m-HfO$_2$, C incorporated on the O sublattice paired with W incorporated on the Hf sublattice, charge -1, spin 1/2, on the O site with 4 Hf at a mean 2.20 Å, about C1 symmetry, nucleus: W with 1 C at 1.85 Å and 6 O at 2.00 to 2.71 Å, part of the defect and with the most spin by DD-PBE0 on HSE06 geometries (remark: transition-metal guests' couplings missed their lab check; much of the isotropic part may be the PAW potential's error; the PAW potential made test molecules' isotropic parts too large; the orbital term is left out, and may be large; the isotropic part lacks core polarization) -> isotropic ¹⁸³W hyperfine coupling a -233 MHz